## Ca/Nb co-substituted wurtzite GaN with cation-site fractions of 16.7% Ca and 8.33% Nb, stress-free, one quasi-random Ga36Ca8Nb4N48 cell
hybrid DFT (HSE06) results
remark: the same calculation in r2SCAN+rVV10 missed its lab check
optical permittivity perpendicular to c: 5.45
optical permittivity along c: 5.53

## bare (0001)-oriented Ru, band of the in-plane vibration of H bonded to three Ru (the lower in wavenumber of 2 such; one mode per cell) at the reacting site before the step OMe* + H* → MeOH (earlier: MeOH dissociates at a bond to H), 1.0 nm² cell
rev-vdW-DF2 results
remark: such values missed their lab check in r2SCAN+rVV10
harmonic wavenumber: 744 cm-1

## GaN (gallium nitride), pair made of a nitrogen interstitial and aluminum on the gallium site, charge 0, spin 1/2, about C1 symmetry, nucleus: Ga with 4 N at 1.91 to 1.96 Å, 4.42 Å from the atom with the most spin
hybrid DFT (HSE06) results
remark: the isotropic part lacks core polarization
isotropic ⁶⁹Ga hyperfine coupling a: 12.3 MHz
axial ⁶⁹Ga hyperfine coupling b (A∥ = a + 2b): 1.34 MHz

## Hf(OEt)4 adsorbed on dried amorphous SiO2, with strained, exposed Si and 1.4 free OH per nm², coverage 0.34 per nm², intact
r²SCAN+rVV10 results
remark: this method missed its lab check; one small patch, and a learned potential made the glass; counts from the monomer, though the vapour can be largely dimers; the surface is metastable, as it has a lower form; at best metastable, as a reacted form is lower in r2SCAN+rVV10
adsorption energy (negative if bound): -3.39 eV

## C2H6(ads) on CoAl(110) with Al/Co termination
rev-vdW-DF2 results
remark: this method missed its lab check
adsorption energy (negative if bound): -0.22 eV
formation energy (against CH4(g) and H2(g)): 0.49 eV

## Co(PF3)4(ads) → Co(PF3)3(ads) + PF3(ads) on CoSi2(111) with Si termination
rev-vdW-DF2 results
remark: this method missed its lab check; the surface itself rearranges; the saddle is mainly another motion than the bond's breaking
activation barrier from the adsorbed reactant: 0.46 eV

## H interstitial near the amorphous Al2O3/amorphous SiO2 interface, 3.6 Å into the amorphous SiO2 from interface 2, bonded to 1 O at charge +1, bonded to 1 Si at charge -1
hybrid DFT (HSE06) results
remark: one site in one model; a metastable level; a lower state of another sort isn't counted; this method missed its lab check
transition level above valence band of amorphous SiO2 (0/-1): 3.75 eV
transition level below conduction band of amorphous SiO2 (0/-1): 3.72 eV

## L10 RhV, r2SCAN structure
PBEsol + Boltzmann transport with a constant mean free path results
remark: the same calculation in r2SCAN missed its lab check; the lattice has imaginary phonons at 295 K in one or more functionals
ordinary weak-field Hall coefficient at 295 K (negative if electron-like) (field along a): 0.889 ×10⁻¹⁰ m³/C
ordinary weak-field Hall coefficient at 295 K (negative if electron-like) (field along c): 0.400 ×10⁻¹⁰ m³/C
ordinary weak-field Hall coefficient at 295 K (negative if electron-like) (averaged over directions): 0.726 ×10⁻¹⁰ m³/C

## 4H-silicon carbide, pair made of hydrogen in an interstitial position and a silicon monovacancy, 4H polytype, charge -3, on the Si site with 4 C at 1.88 to 1.89 Å
DFT (r2SCAN) results
Bader charge of Si (mean over 3 atoms 3.4 Å from the defect's centre): 2.74 e

## the gas-phase reaction [BaCl2]2 → 2 BaCl2
ωB97M-V//PBE0-D3(BJ) results
remark: not checked against measurements
dissociation enthalpy at 298 K: 233.2 kJ/mol
Gibbs energy of reaction at 298 K and 1 bar: 181 kJ/mol
Gibbs energy of reaction at 500 K and 1 bar: 143 kJ/mol
Gibbs energy of reaction at 700 K and 1 bar: 106 kJ/mol

## tetragonal (P42/nmc) HfO2 co-doped with 6.25 at.% La and 6.25 at.% Nb (cation basis), stress-free, one quasi-random Hf28La2Nb2O64 cell
r²SCAN+rVV10 results
remark: the tetragonal cell is distorted, and is tetragonal only on average
effective coordination number of O: 3.2
mean bond length of O: 2.129 Å

## one W atom on free-standing monolayer 1T-SnS2 with two S vacancies, one in each face and as close as they can be, at the transition state for passing through
r²SCAN+rVV10 results
deformation energy of the sheet: 5.90 eV

## gaseous TeCl, name: tellurium monochloride
ωB97M-V//ωB97X-D3(BJ) results
Te 5p share of the orbital emptied by vertical ionization: 88 %
Cl 3p share of the orbital emptied by vertical ionization: 11 %
root-mean-square radius of the orbital emptied by vertical ionization: 1.7 Å

## gaseous germylene (GeH2), Ge atom (bonded to 2 H), isolated molecule
r²SCAN on r²SCAN+rVV10 geometries results
Bader charge of Ge (ground state): 0.75 e
Bader charge of Ge (with the core hole, counting its charge): 1.24 e

## Si (silicon), pair made of an antimony substitutional and a boron substitutional, charge 0, atom: Sb with 1 B at 2.31 Å and 3 Si at 2.58 Å, part of the defect
PBEsol ΔSCF on r²SCAN geometries results
remark: such values missed their lab check, which had only other elements; one k-point can split like atoms by about 0.3 eV
core-level Sb 3d binding-energy shift (relative to Sb on Si's site at charge +1): -0.34 eV

## adsorbed CH2NH on the Si termination of C49-TiSi2(021) (indexed with a < c < b)
r²SCAN+rVV10//rev-vdW-DF2 results
remark: the same calculation in rev-vdW-DF2 missed its lab check on binding energies; the surface itself rearranges
harmonic free energy of adsorption at 10 Pa (200 °C): -0.76 eV
harmonic free energy of adsorption at 10 Pa (300 °C): -0.49 eV
harmonic free energy of adsorption at 10 Pa (400 °C): -0.22 eV

## low-density non-crystalline InGaZnO4 (mass density 5.24 g/cm³), Zn atom (bonded to 4 O at 1.95 to 2.03 Å), defect-free, quenched sample 6
LAK on r²SCAN geometries results
remark: such values missed their lab check; a learned potential made the glass; the sign means little, as η is near 1
quadrupole coupling C_Q of ⁶⁷Zn: -14.2 MHz

## GaAs(110), with one OH on each top Ga and one H on each top As, Cl atom (in Cl3Hf; bonded to Hf; Cl-Hf 2.43 Å; one of 2 alike) of the adsorbed product of the step O-H* + HfCl4 → O-HfCl3* + HCl, coverage 0.74 per nm²
HSE06 ΔSCF on r²SCAN+rVV10 geometries results
remark: not checked against measurements; the surface is metastable, as it has a lower form; the product may have lower forms
core-level Cl 2p3/2 binding-energy shift (relative to Cl bonded to Hf in gaseous HfCl4): -2.86 eV

## hydroxylated α-Al2O3 (0001) facet with bridge-bonded OH at a surface concentration of 15.3/nm², surface O atom (bonded to 2 Al, and to Hf of the adsorbate; accepting an H bond from O; 0.1 Å above the adsorbate-free surface's top heavy atom) beside the adsorbed product of the step O-H* + Hf(MeCp)2Me(OMe) → O-Hf(MeCp)2(OMe)* + CH4, coverage 0.73 per nm²
r²SCAN on r²SCAN+rVV10 geometries results
remark: the product may have lower forms
Bader charge of O (ground state): -1.50 e
Bader charge of O (with the core hole, counting its charge): -0.88 e

## gas-phase silylation Ta((CH3)3CN)(N(CH3)2)3 + SiH4 → Ta((CH3)3CN)(N(CH3)2)2(SiH3) + HN(CH3)2
PW6B95-D3(BJ)//ωB97X-D3(BJ) results
remark: not checked against measurements
reaction enthalpy at 298 K: 76.6 kJ/mol

## single Co atom on a freestanding h-BN sheet, one layer thick, with a divacancy
r²SCAN+rVV10 results
remark: not checked against measurements; leaving the opening costs more
barrier to pass through the sheet from where it lands: 0.16 eV

## HfO2 (space group Pca21), C on O's site next to a vacancy of O, in its lowest form at each charge
DFT (r2SCAN) results
remark: not checked against measurements
relaxation volume (charge 0): 4.7 Å³
slope of the formation energy with tensile biaxial strain in the (001) plane (charge 0): -4 meV/%
slope of the formation energy with tensile strain under uniaxial stress along [100] (charge 0): 85 meV/%

## Si(CH3)2(OC(CH3)(CHC(CH3)(O))) on Ir(111)
RPBE//rev-vdW-DF2 results
remark: the same calculation in rev-vdW-DF2 missed its lab check
formation energy (against CH4(g), H2O(g), SiH4(g) and H2(g)): 6.11 eV

## gas-phase reaction Zr(OMe)4(OH2) → Zr(OMe)4 + H2O
a collision-limit estimate on ωB97M-V//PBE0-D3(BJ) results
remark: not checked against measurements; at the collision or kT/h limit
log10 of an upper bound on the high-pressure rate constant in s⁻¹ (400 °C): 13.1

## V_OH defect (one H inside an O vacancy) in a-In-Ga-Zn-O with In:Ga:Zn = 2:1:3, mean over sites
DFT (r2SCAN) results
remark: a learned potential made the glass; not checked against measurements; in r2SCAN it would probably ionise first at some sites
lowest single-hop barrier (charge +1, H moves among the metals): 1.69 eV
lowest single-hop barrier (charge +1, from H on metal to a hydroxyl): 1.22 eV

## amorphous mixed oxide of indium, gallium and zinc in the atomic proportions 1:2:1, O atom (bonded to 3 In and 1 Ga at 1.88 to 2.22 Å), defect-free, quenched sample 4
r²SCAN with semicore states results
remark: such values missed their lab check; a learned potential made the glass; the sign means little, as η is near 1
quadrupole coupling C_Q of ¹⁷O: -2.15 MHz

## γ-TiAl (space group P4/mmm)
r²SCAN with spin–orbit coupling results
remark: not checked against measurements
ballistic conductance per area (across the (001) plane): 0.707 ×10¹⁵ S/m²
ballistic conductance per area (across the (100) plane): 0.838 ×10¹⁵ S/m²
ballistic conductance per area (across the (110) plane): 0.852 ×10¹⁵ S/m²
ballistic conductance per area (across the (101) plane): 0.838 ×10¹⁵ S/m²
ballistic conductance per area (across the (111) plane): 0.853 ×10¹⁵ S/m²
ballistic conductance per area (mean over all planes): 0.827 ×10¹⁵ S/m²

## the aqueous cleavage of the Si-Ge bond of Si(GeH3)(OH)2-GeH3 (a cluster model of SiGe) by water (helped by H3PO4), 3 further explicit waters, etchant at 1 mol/L, associative path
r²SCAN-D4/SMD//B3LYP-D4 results
remark: this method missed its lab check
Gibbs energy of the reactant complex relative to the separated reactants (25 °C): 13.0 kJ/mol
Gibbs energy of the first transition state relative to the separated reactants (Si-O forms, 25 °C): 64.4 kJ/mol
Gibbs energy of the first intermediate relative to the separated reactants (adduct, 25 °C): 60.8 kJ/mol
Gibbs energy of the second transition state relative to the separated reactants (Si-Ge breaks and H transfer, 25 °C): 74.9 kJ/mol
Gibbs energy of the second intermediate relative to the separated reactants (with the bond broken and a new group on the center, 25 °C): 53.6 kJ/mol
Gibbs energy of the third transition state relative to the separated reactants (2 H transfers, 25 °C): 49.3 kJ/mol

## amorphous In-Ga-Zn oxide (In:Ga:Zn = 2:3:1), O atom (bonded to 2 In, 1 Ga and 1 Zn; 3.47 Å from the defect) at interstitial H (charge +1; as a hydroxyl; nearest metals In at 2.7 Å, In at 2.8 Å, In at 2.9 Å, In at 2.9 Å and In at 3.0 Å)
DFT (r2SCAN) results
remark: not checked against measurements; a learned potential made the glass; without the cell's charged background, about 0.2 eV higher per unit of positive charge; with the core hole its sign may differ
initial-state O 1s binding-energy shift (relative to its element's mean in the defect-free film): 0.04 eV
initial-state O 1s binding-energy shift (relative to the same atom without the defect): 0.10 eV

## bare RuAl(110), C atom (in C2H5Ga; bonded to 3 H and C) of reacted GaEt3 (split into C2H5Ga (on Al and Ru) and 2 × C2H5 (on Ru)), coverage 1.00 per nm²
r²SCAN ΔSCF on r²SCAN+rVV10 geometries results
remark: not checked against measurements; other products may be lower; the hole is probably overscreened in this small cell; a charge-transfer final state, so the main line may lie higher
core-level C 1s binding-energy shift (relative to C bonded to 3 H and C in gaseous GaEt3, after adding the adsorbate-free surface's work function): -0.54 eV
final-state (screening) part of the C 1s shift (relative to C bonded to 3 H and C in gaseous GaEt3, after adding the adsorbate-free surface's work function): -1.65 eV

## gaseous IrO2H, name: hydridodioxoiridium
ωB97M-V//ωB97X-D3(BJ) results
Ir 5d share of the extra electron's orbital in the relaxed anion: 52 %
O 2p share of the extra electron's orbital in the relaxed anion: 47 %
root-mean-square radius of the extra electron's orbital in the relaxed anion: 1.5 Å

## amorphous mixed oxide of indium, gallium and zinc in the atomic proportions 2:2:1, O atom (bonded to 2 In and 1 Ga; 2.51 Å from the defect) at interstitial H (charge -1; as H on metal; nearest metals In at 1.9 Å, In at 2.0 Å, Ga at 2.8 Å, Ga at 3.0 Å and In at 3.3 Å)
HSE06 on r²SCAN geometries results
remark: such values missed their lab check; a learned potential made the glass; usually not the lowest form at this charge
quadrupole coupling C_Q of ¹⁷O: 5.49 MHz